formula; space group; case; functional; remark; result
cubic Ta₃Ti; Fm-3m; (110) facet, 9.3 Å film; r²SCAN; -; DOS near E_F (about ±0.2 eV) 1.480 states/eV per atom
cubic Li₂PdIn; F-43m; -; LDA (VWN); -; "DOS near E_F (about ±0.2 eV) 0.371 states/eV per atom; mean carrier speed at the Fermi energy 8.800 10⁵ m/s"
orthorhombic Zr₃CN₂; Immm; (010) facet, 9.3 Å film; PW91; -; DOS near E_F (about ±0.2 eV) 0.245 states/eV per atom
tetragonal Au₄NI; I-4m2; (100) facet, 10.8 Å film; r²SCAN; -; DOS near E_F (about ±0.2 eV) 0.087 states/eV per atom
tetragonal TiCrN₂; P4/mmm; (110) facet, 8.4 Å film; WC; -; "DOS near E_F (about ±0.2 eV) 0.411 states/eV per atom; spin polarisation in the vicinity of the Fermi level 23.15 %; maximum atom-resolved spin moment 2.532 μB"
orthorhombic Fe₂Co; Fmmm; -; r²SCAN; -; "DOS near E_F (about ±0.2 eV) 0.423 states/eV per atom; mean carrier speed at the Fermi energy 5.518 10⁵ m/s; spin polarisation in the vicinity of the Fermi level -37.00 %; maximum atom-resolved spin moment 2.755 μB"
TaW; -; (100) thin film, about 8 Å thick, with V for the outermost Ta; AM05; -; "DOS near E_F (about ±0.2 eV) 1.167 states/eV per atom; spin polarisation in the vicinity of the Fermi level 25.86 %; maximum atom-resolved spin moment 1.200 μB"
tetragonal GePb₂; I-4m2; -; PBE; -; DOS near E_F (about ±0.2 eV) 0.322 states/eV per atom
cubic RuGe₂; Fm-3m; (111) facet, 6.8 Å film; PBEsol; -; DOS near E_F (about ±0.2 eV) 0.589 states/eV per atom
CrB-type calcium monosilicide; -; (001) facet, 7.8 Å film; PBEsol; -; DOS near E_F (about ±0.2 eV) 0.486 states/eV per atom
rhombohedral Si₂CGe; R3m; (11-20) facet, 7.1 Å film; revPBE+D3(BJ); -; DOS near E_F (about ±0.2 eV) 0.194 states/eV per atom
rhombohedral TaSiC₂; R3m; (11-20) facet, 9.6 Å film; r²SCAN; -; DOS near E_F (about ±0.2 eV) 0.207 states/eV per atom
tetragonal YScAs₂; P4/mmm; (110) facet, 11.2 Å film; PBE; -; DOS near E_F (about ±0.2 eV) 0.088 states/eV per atom
tetragonal Co₂NiSi₆; I4/mmm; -; PBEsol; -; DOS near E_F (about ±0.2 eV) 0.256 states/eV per atom
hexagonal Rb₃Bi; P6₃/mmc; (0001) facet, 17.4 Å film; optB86b-vdW; -; DOS near E_F (about ±0.2 eV) 0.146 states/eV per atom
L10 NiPt; P4/mmm; (110) facet, 5.8 Å film; PBE; -; "DOS near E_F (about ±0.2 eV) 1.774 states/eV per atom; spin polarisation in the vicinity of the Fermi level -40.52 %; maximum atom-resolved spin moment 0.864 μB"
elemental ruthenium; -; (10-10) facet, 9.3 Å film; AM05; -; DOS near E_F (about ±0.2 eV) 1.246 states/eV per atom
Cu₂Al₃; -; (010) thin film, about 9 Å thick ({331} on the underlying cubic axes); PBEsol; -; DOS near E_F (about ±0.2 eV) 0.364 states/eV per atom
trigonal TiWTaC₃; P3m1; -; r²SCAN; -; DOS near E_F (about ±0.2 eV) 0.327 states/eV per atom
CoNiSi2; Pmm2; (110) surface, 4.4 Å film; PBE; -; DOS near E_F (about ±0.2 eV) 0.806 states/eV per atom
rock-salt titanium(IV) carbide; -; -; LDA; -; "DOS near E_F (about ±0.2 eV) 0.152 states/eV per atom; mean carrier speed at the Fermi energy 5.549 10⁵ m/s"
MnPtSb; F-43m; (110) surface, 11.0 Å film; r²SCAN; -; "DOS near E_F (about ±0.2 eV) 0.415 states/eV per atom; spin polarisation in the vicinity of the Fermi level 19.12 %; maximum atom-resolved spin moment 4.225 μB"
monoclinic Ni₃Ga₂Sb₂; C2/m; (001) facet, 15.4 Å film; PBE; -; DOS near E_F (about ±0.2 eV) 0.419 states/eV per atom
elemental rhodium; -; (311) facet, 9.1 Å film; PBE; -; DOS near E_F (about ±0.2 eV) 1.500 states/eV per atom
CuAl; -; (110) thin film, about 10 Å thick; PBE+D3; -; DOS near E_F (about ±0.2 eV) 0.330 states/eV per atom
NiFe; R-3m; (11-20) surface, 4.9 Å film; PBEsol; -; "DOS near E_F (about ±0.2 eV) 1.067 states/eV per atom; spin polarisation in the vicinity of the Fermi level -64.45 %; maximum atom-resolved spin moment 2.924 μB"
hexagonal Pd₂BiSb; P-6m2; (11-20) facet, 6.3 Å film; PW91; -; DOS near E_F (about ±0.2 eV) 0.698 states/eV per atom
tetragonal VIr₃; I4/mmm; -; PBEsol; -; "DOS near E_F (about ±0.2 eV) 0.738 states/eV per atom; mean carrier speed at the Fermi energy 4.177 10⁵ m/s"
Os; P63/mmc; (10-10) surface, 14.2 Å film; PBEsol+SOC; -; DOS near E_F (about ±0.2 eV) 0.891 states/eV per atom
orthorhombic ZrMoS₄; Pmmn; 2D sheet, 1 layer; PBEsol; -; DOS near E_F (about ±0.2 eV) 0.583 states/eV per atom
zinc-blende Sn₀.₅Ge₀.₅; -; -; LDA; doubtful; DOS near E_F (about ±0.2 eV) 0.052 states/eV per atom
monoclinic TaWGe₂Si₂; C2/m; (100) facet, 4.1 Å film; r²SCAN; -; DOS near E_F (about ±0.2 eV) 0.763 states/eV per atom